Simulation summary

rev-vdW-DF2 predicts that a neutral molybdenum-on-tellurium antisite (MoTe) in ordered W0.5Mo0.5S1.5Te0.5 (P3m1, No. 156) (24-atom supercell) has a total spin magnetic moment of the cell of 1.998 μ_B and a maximum site-projected spin moment of 1.297 μ_B.